DFT (LDA) gives La/Mo co-doped tetragonal Hf₀.₅Zr₀.₅O₂ (P42/nmc) with 12.5% La and 6.25% Mo on the cation sites (fully relaxed, single Hf₁₃Zr₁₃La₄Mo₂O₆₄ SQS) (remark: not checked against measurements; the tetragonal cell is distorted, and is tetragonal only on average) a smallest pseudocubic lattice constant of 5.080 Å, an intermediate-length cell edge in the pseudocubic setting of 5.121 Å and a pseudocubic long-axis length of 5.183 Å.
PBE0-D3(BJ)/SMD//B3LYP-D4 predicts that the aqueous reaction between the NH₂O⁻ anion and SiF₃-H that breaks the Si–H bond (associative attack at 1 molar etchant, with 3 more water molecules included explicitly) (remark: this method missed its lab check; no saddle was found, so a constrained structure stands in for it) has a free energy of the Si–O bond-forming transition state TS1 relative to the isolated reactants at 25 °C of 40.4 kJ mol⁻¹.
hybrid DFT (HSE06) gives an aluminum dopant on a silicon site neighboring a silicon monovacancy in 4H-SiC (one Si(h) and one Si(k) site, total magnetic moment 1 μB in charge state 0 and 2 μB in charge state -1, metastable configuration for charge 0) (remark: the same atoms are lower as another defect; may be a broken-symmetry spin state; the spin is unsure; the pair isn't bound at some charges) a (0/1−) CTL above the VBM of 0.61 eV and a (0/1−) CTL below the CBM of 2.53 eV.
r²SCAN + Landauer transport gives F_i at the (111) twin boundary in NiSi (MnP structure) (boundary loaded with 0.88 solute atoms per nm²) (remark: this method missed its lab check on pure metals' clean boundaries; may not be converged) a solute-induced increase in specific grain boundary resistance of 0.12 fΩ m², a RA product of 1.68 fΩ m², an average electron reflection coefficient of 50.7 % and a Landauer–Büttiker conductance per unit area of 0.3019 ×10¹⁵ S/m².
BEEF-vdW on rev-vdW-DF2 geometries predicts that an ordered monolayer of the phosphonic acid C4H11O3P (R-PO(OH)2 → RPO3H* + H*, R = butyl, H* on a surface anion) on bare (110) surface of RuO₂ (2.55 molecules per square nanometre, with 1 in the computational cell) (remark: not checked against measurements; r2SCAN+rVV10's magnetism here may be an artefact) has a bare-substrate work function of 5.78 eV.
optB88-vdW//rev-vdW-DF2 gives the reaction Al(EtCp)(CH3)* → Al(CH3)* + (EtCp)* on Al-terminated Ni2Al3(10-11) (remark: the same calculation in rev-vdW-DF2 missed its lab check; an adsorbate's ring lies on the surface, and has nearly left its metal) a reaction barrier measured from the adsorbed reactant of 0.08 eV.
PBEsol on r²SCAN+rVV10 geometries predicts that a shorted capacitor of polar (Pca21) ZrO2 (001) between Mo(110) electrodes (8 cation planes thick, bcc Mo strained to fit the film, abrupt single-domain model, polarization counted from cubic fluorite, with 1/2 N added for each outermost cation at its top interface, polarized toward the top interface) (remark: the same calculation in HSE06 missed its lab check) has a conduction-band offset from the electrode Fermi level (P away from the interface) of 1.14 eV, an electron barrier height for polarization directed toward the interface of 0.70 eV, a hole Schottky barrier height with polarization pointing away from the interface of 2.72 eV and a hole Schottky barrier height with polarization pointing toward the interface of 3.17 eV.
LAK ΔSCF on r²SCAN geometries predicts that an O atom (neighbours Zn at 1.97 Å (which has 4 O), In at 2.15 Å (4 O), In at 2.22 Å (6 O), In at 2.34 Å (6 O); 2.69 Å from the defect) at an O vacancy (charge +2; the missing O was bonded to 3 In; nearest metals In at 2.0 Å, In at 2.5 Å, In at 3.4 Å, In at 3.5 Å and In at 3.7 Å) in amorphous In-Zn oxide (In:Zn = 2:1) (remark: not checked against measurements; a learned potential made the glass; without the cell's charged background, about 0.2 eV higher per unit of positive charge) has an O 1s XPS binding energy shift vs. the mean over O atoms in the defect-free film of 0.36 eV.
hybrid DFT (HSE06) gives C on La's site in rhombohedral LaAlO3 (space group R-3c) (remark: a charge may not be stable; this method missed its lab check) a lowest stable defect charge state of -3 e.
r²SCAN ΔSCF predicts that a Ga atom (neighbours O at 1.85, 1.85 and 1.85 Å; H at 1.59 Å; nearest metal Ga at 2.96 Å; 1.59 Å from the defect) at interstitial H (charge -1; as H on metal; nearest metals Ga at 1.6 Å, In at 2.3 Å, Ga at 3.0 Å, In at 3.1 Å and Ga at 3.2 Å) in amorphous In-Ga oxide (In:Ga = 1:5) (remark: not checked against measurements; a learned potential made the glass; usually not the lowest form at this charge; without the cell's charged background, about 0.2 eV higher per unit of positive charge) has a Ga 2p XPS binding energy shift vs. the mean over Ga atoms in the defect-free film of -0.24 eV.
DFT (r2SCAN) predicts that an In atom (with a share of the trapped electrons; neighbours O at 2.10, 2.20 and 2.21 Å; nearest metal In at 2.86 Å; 1.7 Å from the defect) at an O vacancy with one H 3.1 Å away (charge -1; as H on metal; the missing O was bonded to 1 In, 1 Ga and 2 Zn; the metals nearest to the vacant site are In at 1.7 Å, In at 2.1 Å, Zn at 2.2 Å, Ga at 2.7 Å and Zn at 3.2 Å) in amorphous InGaZnO_x (In/Ga/Zn molar ratio 1/1/2) (remark: a learned potential made the glass; metals trap two of the electrons, and in HSE06 such forms are almost never as stable as charge +1; includes a lasting rearrangement of the glass) has a s-electron gain inside the atomic sphere vs. the same atom with no defect of 0.13.
B3LYP-D4/C-PCM gives the fifth transition state in the aqueous cleavage of the Si-N bond of Si(NH2)2(OH)-N(SiH3)2 (a cluster model of silicon nitride) by F⁻ with NH4⁺ (3 further explicit waters, etchant at 1 mol/L, its parts already together, associative path; at this point: Si-N breaks) a distance between the central Si and the leaving N of 2.495 Å and a magnitude of the unstable-mode frequency of 103 cm-1.
hybrid DFT (HSE06) gives In-deficient site (V_In) with 3 H added, close to the a-HfO₂/a-In₂O₃ interface (3.0 Å into the a-In₂O₃ from interface 1) (remark: one site in one model; the glass itself may hold the carrier; this method missed its lab check) a Fermi level above the amorphous In₂O₃ VBM at which charge states +2 and 0 have equal formation energy of 1.42 eV.
r²SCAN + harmonic transition-state theory gives Fᵢ diffusion in hexagonal NbB₂ (space group P6/mmm) (parallel to the (001) plane, where diffusion is fastest, p(F₂) = 1 bar, dilute limit, compound formation neglected) (remark: not checked against measurements; the real crystal is probably full of vacancies, unlike this ideal one) a log10 permeability in atoms/(m·s) at 100 °C of -33.0, a log10 permeability in atoms/(m·s) at 400 °C of -10.5 and a log10 permeability in atoms/(m·s) at 800 °C of 0.0.
PBEsol ΔSCF on r²SCAN+rVV10 geometries gives a Cl atom (bonded to W, and to Co of the surface) of intact adsorbed WCl5 on adsorbate-free Co(0001) (adsorbed at a surface density of 1.19 × 10¹⁴ per cm²) (remark: its lab check passed, but had no case like this) a Cl 2p3/2 core-level binding energy (CLBE, Fermi-level reference, aligned to one measured peak) of 198.82 eV.
DFT (PBEsol) gives Hf₀.₅Zr₀.₅O₂:Pr (Pca2₁, 6.25% cation-site substitution, 1.56% of O sites vacant for charge balance) (σ = 0, one Hf₁₅Zr₁₅Pr₂O₆₃ SQS supercell, coherent polarization reversal with polar/spacer layer exchange) (remark: not checked against measurements) an energy difference between the reversed and initial states at fixed dopant positions of 23.6 meV per formula unit and a c-axis spontaneous polarization, half the polarization change on switching of 47.6 μC/cm2.
DFT (PBEsol) predicts that the band of the wag of CH2 bonded to C and three Ru (one mode per cell) at the reacting site after the step ZnEt2 → ZnEt* + Et* on bare Ru(0001) (1.0 nm² cell) (remark: not checked against measurements; the product may have lower forms) has an infrared intensity I⊥ (per cell, field perpendicular to the surface plane) of 0.1 km/mol.
TASK predicts that a Ge vacancy near the HfO₂/Ge(001) interface (site coordinated to 4 Ge in the Ge layer, 1.8 Å below its upper (001) interface with HfO₂ (interface 1)) (remark: one site in one model; shallow levels aren't counted; the defect moves or rebonds away from this site; includes a wider rearrangement of the stack) has a thermodynamically stable charge state across the entire band gap of Ge of 2 e.
r²SCAN ΔSCF on r²SCAN+rVV10 geometries gives a surface Si atom (bonded to 3 N, and to O of the adsorbate; 0.2 Å below the adsorbate-free surface's top heavy atom) beside intact adsorbed Ti(OiPr)4 on clean β-Si₃N₄(0001) surface (adsorbed at a surface density of 0.67 × 10¹⁴ per cm²) (remark: its lab check passed, but had no case like this; the surface is metastable, as it has a lower form) an EB(Si 2p3/2) (adsorbate-free surface E_vac = 0, calibrated to one experimental line) of 107.08 eV, a ΔEB(Si 2p3/2) relative to the substrate line of 0.27 eV, an initial-state part of BE(Si 2p3/2) − BE(substrate Si 2p3/2) of 0.23 eV and a final-state contribution to the Si 2p3/2 core-level shift relative to the substrate peak of 0.04 eV.
HISS gives a calcium dopant on a hafnium site neighboring an oxygen monovacancy in monoclinic HfO₂ (O site with Hf coordination number 3 and average bond distance 2.08 Å, supercell moment 0 μB for charge +2, 1 μB for charge +1, metastable atomic arrangement for charge +2) (remark: may be a broken-symmetry spin state; one charge is never the lowest (negative U); from an extrapolated curve; such values missed their lab check) a lattice relaxation energy in charge state +2, starting from the relaxed structure of charge state +1 of 1.35 eV and a Huang–Rhys S of the final charge state +2 after a vertical transition at the geometry of charge state +1 of 43.
r²SCAN+rVV10 predicts that layered hexagonal Al₀.₇₅Sc₀.₂₅N, held flat, with Hf substituted on 6.25% of cation sites and 2.08% of cation sites left vacant for charge compensation (epitaxially strained to the (0001) plane of the wurtzite phase at -2% biaxial strain, single Al₃₂Sc₁₂Hf₃N₄₈ SQS) has an effective coordination number around N of 3.2 and an average first-shell bond length of N of 1.863 Å.
HISS gives Si_Hf-H complex near the a-HfO₂/a-InGaZnO₄ interface (2.6 Å into the a-HfO₂ from interface 1) (remark: one site in one model; includes a wider rearrangement of the stack; not checked against measurements) a DFT reaction energy of passivation against H₂ molecules, EF at mid-gap in amorphous InGaZnO₄ (negative values exothermic) of -2.03 eV.
DLPNO-CCSD(T)/CBS//B3LYP-D4 plus ωB97M-V/SMD solvation gives the aqueous-phase reaction between SiF₃(NHCH₃) and HF forming CH₃(NH₂) and SiF₄ (non-ionized species at 1 mol·L⁻¹ in pure water, solvent not modeled explicitly) (remark: checked against only a few measurements; the continuum hydrates HF too weakly) a ΔG of reaction (25 °C) of -54.4 kJ mol⁻¹.
r²SCAN+rVV10 gives the band of the wag of CH2 bonded to two Ir (one mode per cell) at the reacting site after the step Me* → CH2* + H* (earlier: Me is adsorbed alone) on adsorbate-free Ir(111) (cell area 1.0 nm²) (remark: such values missed their lab check in r2SCAN+rVV10; other bonds also changed, which the equation doesn't show; the product may have lower forms) a harmonic frequency of 879 cm-1 and a harmonic vibrational frequency upon H-to-D isotopic substitution of 662 cm-1.